Calculated properties

r2SCAN+rVV10 predicts that a freestanding (101)-oriented tetragonal Hf0.5Zr0.5O2 (P42/nmc) thin film with a thickness of 8 cation layers (Miller indices referred to a 3.6 × 3.6 × 5.2 Å cell, alternating Hf and Zr planes, 4 O each replaced by 2 F per surface per 45 Å² cell) (remark: not checked against measurements; the film left that phase as it relaxed, and what it became depends on the search) has a half the slab's total excess 2D stress along the 7.16 Å lattice vector (tensile positive) of -1.57 N/m, an excess stress per surface transverse to the 7.16 Å cell edge (positive values tensile) of -2.70 N/m and a magnitude of the excess shear stress per face along the 7.16 Å cell edge of 0.02 N/m.
HSE06 at r2SCAN's lattice gives the sulfur–hydrogen complex (S_O–H_i) in quartz (SiO2) (P3_221, no. 154) (charge -1, C1 symmetry, local vibrational mode: the only one, mainly a stretch of Si-H) a vibrational frequency in the harmonic approximation of 2235 cm-1.
detailed balance with unit sticking on r2SCAN+rVV10//rev-vdW-DF2 predicts that BH2OC(CH3)(CHC(CH3)(O)) adsorbed on Ir(111) (remark: the same calculation in rev-vdW-DF2 missed its lab check on binding energies; some starts fell apart, so it may be short-lived) has a log10 of the desorption rate constant in s⁻¹ at 200 °C of -10.5, a log10 of the desorption rate constant in s⁻¹ at 300 °C of -5.4 and a log10 of the desorption rate constant in s⁻¹ at 400 °C of -1.9.
r2SCAN-D4//PBE0-D3(BJ) predicts that the gas-phase reaction HCOOH → H2O + CO (remark: the same calculation in ωB97M-V missed its lab check on main-group barriers) has an enthalpy of activation at 298 K for a single step of 269.2 kJ/mol.